Simulation summary

| Formula | Space group | System | Theory | Remark | ΔH_f [eV atom⁻¹] |
|---|---|---|---|---|---|
| triclinic Zr4I4BrCl3 | P1 | - | PET-OMat-S+D3(BJ) (machine-learned potential) | - | -1.5 |
| monoclinic SnZnS2 | Cm | isolated sheet, 1 layer | rVV10 | - | -0.4 |
| monoclinic ordered Sn0.45Ge0.15Si0.4 | C2 | - | DFT (PBEsol) | doubtful: it relaxed to a cell whose proportions differ from the given one's by over 8% | 0.1 |
| Ge9C | Imm2 | - | PET-MAD-S 1.6 (machine-learned potential) | - | 0.2 |